Ba3Ge2O4Te3 in R3m by r²SCAN with independent particles and HSE06's gap => ε_∞ (IPA) 4.56, variation of the optical absorption onset with polarisation 0.39 eV, photovoltaic efficiency limit for an absorber thickness of 500 nm 16.2 %, absorption coefficient at 589 nm 0.00 per μm
ZnSeO4 in I-4 by DFT-r2SCAN => calculated density 3.45 g/cm^3, decomposition energy (negative if stable) 27 meV per atom, atomisation energy per atom 3.57 eV atom⁻¹
trigonal caesium hexafluorohafnate in P-3m1, No. 164 by DFT-r2SCAN => enthalpy of formation -3.72 eV atom⁻¹
monoclinic Sn5O2(PO4)2 in C2, No. 5 by r²SCAN with independent particles and HSE06's gap, at 589 nm => refractive-index anisotropy Δn at 589 nm (when below the direct energy gap) 0.146, refractive index at 589 nm (for photon energies below the direct gap) 2.17
rhombohedral ZnInAlS3 in R3m, No. 160 by DFT-r2SCAN => calculated density 4.13 g/cm^3, decomposition energy (negative if stable) 128 meV per atom, atomisation energy per atom 3.59 eV atom⁻¹
tetragonal Mg3ZrHg5 in I4mm, No. 107 by r²SCAN+rVV10, from the elastic constants => polycrystalline longitudinal sound velocity 3.09 km s⁻¹, polycrystalline transverse sound velocity 1.46 km s⁻¹, elastic Debye temperature 178 K
orthorhombic CsNd2CuSe4 in Cmcm, No. 63 by PBEsol, harmonic => highest phonon frequency calculated with PBEsol 212 cm^-1, GGA-PBEsol frequency of the leading phonon instability (negative, 0 if absent) 0 cm^-1, lowest Γ-point optical phonon frequency (PBEsol, negative if imaginary) 32 cm^-1, average Cu vibrational frequency (PBEsol) 113 cm^-1, PBEsol rms displacement of Cu along one axis at 298 K 0.125 Å, PBEsol rms displacement of Cu along one axis at 0 K 0.0529 Å
orthorhombic Hf2N2Se in Immm, No. 71 by r²SCAN+rVV10 (remark: without LO-TO splitting) => highest phonon wavenumber at q = 0 (without LO–TO splitting) 684 cm^-1
trigonal Mn2SnS3 in P-3m1, No. 164 by r²SCAN+rVV10 => enthalpy of formation -0.82 eV atom⁻¹
hexagonal ZrBeSi in P-6m2, No. 187, no spin by DFT-r2SCAN => calculated energy gap 0.00 eV
cubic ZrAuAl in F-43m, No. 216 by PET-OMAD, quasi-harmonic to first order (on a structure that the potential relaxed and DFT didn't) => α_L (directional avg., 300 K, ML potential) 7.0 ppm/°C, mean linear thermal expansion coefficient from 300 to 1000 K predicted by a machine-learning potential 7.4 ppm/°C, average Grüneisen parameter at 300 K from a machine-learning potential 1.39, α_a(300 K) from a machine-learned interatomic potential 7.0 ppm/°C, α_b (300 K, MLIP) 7.0 ppm/°C, linear thermal expansion coefficient α_c at 300 K calculated with a machine learning interatomic potential 7.0 ppm/°C
Dy2MgO2Cl4 in R-3m by r²SCAN+rVV10 => calculated density 4.77 g/cm^3, decomposition energy (negative if stable) 13 meV per atom